Calculated properties

Crystal, Symmetry, System, Theory, Remark, b(¹⁸³W) (hyperfine tensor with A∥ = a + 2b) [MHz]
m-HfO₂, -, "defect pair of W on the Hf site and Zr on the Hf site, charge +1, spin 1/2, about C1 symmetry, nucleus: W with 7 O at 1.91 to 2.21 Å, part of the defect and with the most spin", DD-PBE0 on HSE06 geometries, "transition-metal guests' couplings missed their lab check; the orbital term is left out, and may be large; the isotropic part lacks core polarization", 37.6
InGaZnO4, P2/m, "W on In's site next to a vacancy of Zn, Ga and Zn ordered in rows, charge 0, spin 1/2, on the In site with 6 O at a mean 2.19 Å, about C1 symmetry, nucleus: W with 7 O at 1.87 to 2.60 Å, part of the defect and with the most spin", r²SCAN on HSE06 geometries, "transition-metal guests' couplings missed their lab check; sensitive to the k-mesh; the orbital term is left out, and may be large; the isotropic part lacks core polarization; in a test radical the isotropic part was over 25% off the all-electron value", -29.1
HfZrO₄, Pc, "defect pair of La on the Zr site and W on the Hf site, polar orthorhombic phase, Hf and Zr in alternate (001) planes, charge -2, spin 3/2, about C1 symmetry, nucleus: W with 6 O at 2.05 to 2.21 Å, part of the defect and with the most spin", DFT-HSE06, "transition-metal guests' couplings missed their lab check; the orbital term is left out, and may be large; the isotropic part lacks core polarization; in a test radical the isotropic part was over 25% off the all-electron value", -2.99
cubic diamond (C), -, "substitutional W atom, charge 0, spin 1, about Td symmetry, nucleus: W with 12 C at 1.86 to 2.59 Å, part of the defect and with the most spin", DD-PBE0 on HSE06 geometries, "transition-metal guests' couplings missed their lab check; the orbital term is left out, and may be large; the isotropic part lacks core polarization", 0.00
zinc blende GaAs, F4̄3m, "W interstitial defect, charge +3, spin 3/2, about Td symmetry, nucleus: W with 4 Ga at 2.69 to 2.70 Å and 6 As at 2.80 to 2.81 Å, part of the defect and with the most spin", DD-PBE0 on HSE06 geometries, "transition-metal guests' couplings missed their lab check; the orbital term is left out, and may be large; the isotropic part lacks core polarization", 0.00